DFT results

HfSnS4 (P-3m1, no. 164), on the lattice of HfTiS4 by HLE17 => calculated E_gap 1.22 eV
Sn3Pb2Si3 (Amm2, no. 38), at 2 GPa by r2SCAN => calculated E_gap 0.00 eV